According to PBE+D3(BJ), a neutral Sb-on-Ga antisite (site 2 of 3) in GaAlSb2 [P3m1] (36-atom cell) has a calculated energy gap between occupied and unoccupied states of 0.000 eV.
According to PBE+D3(BJ), V_{Mo}^{0} in 2H-molybdenum diselenide (supercell size: 24 atoms, chemical potential limit: Mo-rich) has a formation enthalpy of 5.26 eV.
At the MACE-MPA-0 (machine-learned potential) level, CoNi3HfZrSi4 [P2] shows a V/N of 13.7 Å³ per atom.
At the r2SCAN level, a (110) slab of full-Heusler Co2SnV (4.2 Å thin film) (remark: doubtful) shows a density of states N(E) averaged over approximately EF ± 0.2 eV of 0.633 states/eV per atom, a spin polarisation in the vicinity of the Fermi level of 9.58 % and a maximum atom-resolved spin moment of 1.288 μB.
At the PBEsol level, a (11-20) slab of rhombohedral perovskite lanthanum aluminum oxide (8.0 Å thin film) shows an average nearest-neighbour interatomic distance of 1.959 Å, a slab thickness d between the centres of the outermost atoms of 7.332 Å and a shortest interatomic contact of 1.818 Å.
At the r2SCAN+D3(BJ) level, a 2D sheet of S2Se2SnZr [Pm] (N = 2 layers) shows a cleaving energy of 0.31 J m⁻².
At the r2SCAN level, a (010) slab of monoclinic sodium hydroxide (6.7 Å thin film) shows a conduction band minimum below the vacuum level of 1.12 eV.
At the LDA level, GaIn3Se2Te2 [Cm] shows a calculated minimum direct band gap of 0.175 eV.
According to PBEsol, Si substituting for Ga in Ga4AsN3 [P-43m] (1 in 16) has an a of 4.785 Å, a mean dopant–neighbour distance over the 4 closest atoms of 1.918 Å and a change in average atomic volume of -0.889 %.
According to PBEsol, B_{C} (site 2 of 2) in C3GeO8 [C2] (1 in every 6 substituted) has a substitution energy of -2.68 eV.
According to PBEsol, V_{Ba}^{0} in As2BaNiRu [I-4m2] (25-atom cell, μi = μi(pure element)) has a formation enthalpy of 2.37 eV.
According to PBE+D3(BJ), In3GaSe2S2 [P3m1] has a formation enthalpy of -0.56 eV atom⁻¹.
According to PBEsol, the (11-20) surface of delafossite LaCuO2 [R-3m] (9.6 Å film) has an ionization potential of 3.43 eV.
At the PBE0@PBE level, B_{C} in BaCO3 (barium carbonate) [C2/m] (16.7% B substitution) shows a calculated maximum gap around the Fermi energy of 5.071 eV and a calculated energy gap between occupied and unoccupied states of 1.432 eV.
According to AM05, FeRu2Co3Ni6 [Cm] (remark: doubtful: it includes the strain energy of another functional's geometry) has a ΔH_mix relative to FeCoNi2 (R3m) and RuCoNi2 (R3m) of -12.93 meV/atom.
According to mBJ, As substituting for S in zinc-blende BeS [F-43m] (6.25% As) has a calculated maximum gap around the Fermi energy of 3.266 eV and a calculated energy gap between occupied and unoccupied states of 0.000 eV. In experiments on undoped BeS (F-43m), the band gap is 5.5 eV.